Crystal  Symmetry  System  Theory  Remark  Smallest magnesium–oxygen separation at maximum stress between atoms that were neighbours at zero strain [Å]  Largest separation of initially neighbouring magnesium and oxygen atoms at the highest stress reached [Å]
MgO  Fm-3m  tensile axis ∥ [100], all other σ_ij = 0  DFT (r2SCAN)  past the first instability in r2SCAN  2.04  2.46